Computed values

| Formula | Space group | System | Method | Remark | Effective mass of electrons [mₑ] | experiment |
|---|---|---|---|---|---|---|
| Al2GaP3 | I-4m2 | +2% isotropic strain within the (100) plane | PBEsol | doubtful | 0.34 | - |
| β-GaSe | P63/mmc | - | PBEsol+D3(BJ) | - | 0.10 | electron mass = 1.6 m_e (hexagonal, along c) |
| CuORb | I4/mmm | - | PBEsol | - | 0.46 | - |
| ordered In0.375Ga0.625Se0.75S0.25 | P3m1 | - | r²SCAN+D4 | - | 0.15 | - |